Computed values

Compound  System  Method  Remark  Result
bare ruthenium(0001)  reaction HfCpCl3 → C5H4Cl3Hf* + H* (by C-H scission; HfCpCl3 = trichloro(cyclopentadienyl)hafnium) at a full inhibitor layer of butanethiol (bound by BuSH → C4H9S* + ½ H2; 5.7 per nm²), surface cell area 1.57 nm²  r2SCAN+rVV10  not checked against measurements; from a constrained structure, not a true saddle; the inhibitors move aside, over an unknown barrier  TS energy relative to separated reactants 4.87 eV; activation energy E_a referenced to the adsorbed state 5.33 eV; change in transition-state energy on inhibition, inhibited minus uninhibited, most favourable site on each surface 7.38 eV
amorphous SiO2 surface bearing 4.1 OH groups per nm²  reaction O-H* + MoOCl4 → O-MoOCl3* + HCl at a full inhibitor layer of ethanol (bound by EtOH + OH* → C2H5O* + H2O; 3.4 per nm²), less one molecule per cell,, surface cell area 1.45 nm²  optB88-vdW//r2SCAN+rVV10  not checked against measurements; an unconfirmed saddle; one patch of a glass that a learned potential made; the slab has a lower form  TS energy relative to separated reactants -0.23 eV; activation energy E_a referenced to the adsorbed state 0.85 eV; change in transition-state energy on inhibition, inhibited minus uninhibited, most favourable site on each surface 0.19 eV
phosphosilicate glass with one P to eight Si (modelled as Si32P4O74)  reaction P-O + HCl → P-Cl + H-O of one molecule with one P-O bond, at one 1.57 Å bond picked as typical, with the attacked P bonded to 4 O, and the leaving O to 1 P and 1 Si at an angle of 134° to the bond  r2SCAN on r2SCAN+rVV10 geometries  barely checked against measurements; the glass is a bond-switching model; probably about 0.2 eV too low, to judge by coupled cluster on molecules  E(TS) − E(free molecule) − E(empty glass) 2.44 eV; energy barrier relative to the most stable pre-reaction complex at the bond 2.62 eV
amorphous Si3N4 with 4.3 NH2 and 4.3 NH per nm²  reaction [C2F3O2]* + Mo(CO)6 → [C2F3O2]Mo(CO)5* + CO at a full inhibitor layer of CF3COOH (bound by CF3COOH + NH2* → C2O2F3* + NH3; 3.4 per nm²), 1.16 nm² cell  rev-vdW-DF2//r2SCAN+rVV10  not checked against measurements; its edge-sharing tetrahedra may be unusually reactive; one patch of a glass that a learned potential made; the slab has a lower form  TS energy relative to separated reactants 0.98 eV; activation energy E_a referenced to the adsorbed state 1.38 eV; reaction energy with the products still adsorbed, referenced to the separated reactants 0.76 eV; ΔE_r for non-interacting reactants going to non-interacting products 0.76 eV
amorphous HfO2 surface bearing 6.7 OH groups per nm²  reaction O-H* + Hf(NMe2)4 → O-Hf(NMe2)3* + HNMe2 (Hf(NMe2)4 = tetrakis(dimethylamido)hafnium) at a full inhibitor layer of hexafluoroacetylacetone (enol) (bound by Hhfac + OH* → C5HO2F6* + H2O; 2.5 per nm²), surface cell area 1.19 nm²  rev-vdW-DF2//r2SCAN+rVV10  not checked against measurements; a surface atom is drawn up, over an unknown barrier; an unconfirmed saddle; one patch of a glass that a learned potential made  TS energy relative to separated reactants 1.76 eV; activation energy E_a referenced to the adsorbed state 2.30 eV; change in transition-state energy on inhibition, inhibited minus uninhibited, most favourable site on each surface 3.43 eV
bare copper(111)  reaction C5HF6O2* + H2 → Hhfac + H* at a full inhibitor layer of hexafluoroacetylacetone (enol) (bound by Hhfac → C5HO2F6* + ½ H2; 2.7 per nm²), surface cell area 1.48 nm²  RPBE//r2SCAN+rVV10  r2SCAN+rVV10 missed its lab check on layers' densities and losses; a lower path may exist  TS energy relative to separated reactants 0.72 eV; largest barrier from a minimum on the path itself 0.20 eV
bare tungsten(110)  reaction HfCp2Cl2 → HfC10H8Cl* + H* + H* + Cl* (in which further bonds part too; HfCp2Cl2 = dichlorobis(cyclopentadienyl)hafnium), surface cell area 1.13 nm²  RPBE//r2SCAN+rVV10  r2SCAN+rVV10 missed its lab check on barriers; other bonds change too; the saddle covers only part of the step; the saddle may be that of another motion  TS energy relative to separated reactants 0.70 eV; largest barrier from a minimum on the path itself 2.27 eV
amorphous Al2O3 surface bearing 7.2 OH groups per nm²  reaction Mo(cht)(CO)3 → Mo(cht)(CO)2* + CO (Mo(cht)(CO)3 = tricarbonyl(cycloheptatriene)molybdenum) at a full inhibitor layer of butylphosphonic acid (bound by BuPO3H2 + OH* → PC4H10O3* + H2O; 5.4 per nm²), surface cell area 1.11 nm²  rev-vdW-DF2//r2SCAN+rVV10  not checked against measurements; from a constrained structure, not a true saddle; one patch of a glass that a learned potential made; the reference layer relaxed to a lower form; the slab has a lower form  TS energy relative to separated reactants 13.35 eV; activation energy E_a referenced to the adsorbed state 14.00 eV; change in transition-state energy on inhibition, inhibited minus uninhibited, most favourable site on each surface 12.92 eV